DFT results

bulk AlP (F-43m) in which 1.56% of the phosphorus sites are occupied by sulfur (impurity density 3.8×10²⁰ cm⁻³) (neutral dopants on a regular lattice, r2SCAN cell of the dopant-free crystal, SOC off) was studied in LAK on r2SCAN geometries (remark: the same calculation in HSE06 missed its lab check), where its theoretical change in E_g with doping (host-like valence edge to host-like conduction edge) equals -0.006 eV.
[Zn(C7H3NO4)(H2O)3] in water (octahedral, singlet, ligand bound by 2 carboxyl O and 1 ring N; ligand, in any protonation state: dipicolinate) was studied in B3LYP-D4/C-PCM with 12 explicit outer waters, where its mean coordination bond length ⟨Zn–N(ring)⟩ equals 2.093 angstrom, its mean zinc–carboxyl oxygen bond length equals 2.197 angstrom, its mean zinc–oxygen distance for inner-sphere water ligands equals 2.125 angstrom, its no. of H-bonds donated to outer H₂O equals 6 and its number of HOH···solute hydrogen bonds from the outer waters equals 5.
Within DFT-HSE06, an O vacancy near the interface of a SiO2 layer on the polar faces of Al0.25Ga0.75N (5.9 Å into the amorphous SiO2 from interface 1, the metal face, (0001), of Al0.25Ga0.75N against SiO2, total charge 0, reaction: among the atoms of Si-Si + H2, a step that breaks H-H and forms Si-H and Si-H) (remark: one path at one site in one model; may include a change elsewhere in the stack; the reactants have a lower arrangement; not checked against measurements) is found to have an IS energy referenced to the separated reactants, neutral site and gas-phase H2 of 0.27 eV.
the reaction Al(C2H5)3* → Al(C2H5)2* + C2H5* on Al-terminated Al3Ti(110) precovered with 7.1 Br per nm² (1.4 nm² cell) was studied in optB88-vdW//rev-vdW-DF2 (remark: the same calculation in rev-vdW-DF2 missed its lab check on clean surfaces' barriers; the surface itself rearranges; the layer has a lower arrangement that the search missed; the search may have missed a lower arrangement of the layer; may include a further rebuilding of the surface; only an estimate, as no saddle converged), where its intrinsic activation energy of the surface step, from the adsorbed reactant equals 1.47 eV.
Within HSE06-D3(BJ)//r2SCAN+rVV10, the reaction CH3(g) + H* → CH4(g) (abstraction by a radical) at a surface N adatom on AlN(0001)-2×2, N adatom structure, H-covered (1.00 nm² surface cell) (remark: not checked against measurements) is found to have a reaction energy from separated reactants to separated products of 0.43 eV, an energy of the adsorbed products relative to the separated reactants, before desorption of 0.32 eV and an energy required to desorb the gaseous product of 0.12 eV.
Within r2SCAN-D4/SMD//B3LYP-D4, the reaction of the silicon oxynitride model cluster Si(OH)3-OSi(NH2)3 with HF in water to break the Si–O bond (plus 3 explicit H2O, etchant conc. 1 M, proceeding associatively) (remark: this method missed its lab check) is found to have a maximum Gibbs energy rise from the reactants or any minimum to a later transition state at 25 °C of 44.5 kJ mol⁻¹ and a log10 k (Eyring, per bond, k in s⁻¹, 25 °C, 1 M etchant) of 5.0.
The H interstitial paired with an Y-for-Zr substitution in HfZrO4 (HZO) [Pc] (polar orthorhombic phase, Hf and Zr in alternate (001) planes, charge -2, atom: Y with 7 O at 2.22 to 2.44 Å and 1 H at 2.39 Å, part of the defect) was studied in r2SCAN ΔSCF (remark: such values missed their lab check, which had only other elements), where its Y 3d XPS chemical shift vs. Y on the Hf site (q = -1) equals 0.14 eV, its initial-state contribution to the Y 3d core-level shift relative to substitutional Y on the Hf site in charge state -1 equals 0.22 eV and its final-state contribution to the Y 3d core-level shift relative to Y on the Hf site in charge state -1 equals -0.08 eV.
[Pb(CH2N5)2(H2O)3] in water (roughly square pyramidal, singlet, ligand bound by 2 ring N; ligand, in any protonation state: 5-aminotetrazolate) was studied in ωB97M-V/SMD//B3LYP-D4 with no outer waters, where its lowest Wiberg bond order from Pb to the ligand's ring N equals 0.35, its highest Wiberg bond order from Pb to the ligand's ring N equals 0.41, its lowest Pb–OH2 Wiberg bond index equals 0.13 and its highest Wiberg bond index (WBI) between Pb and a coordinated water molecule equals 0.21.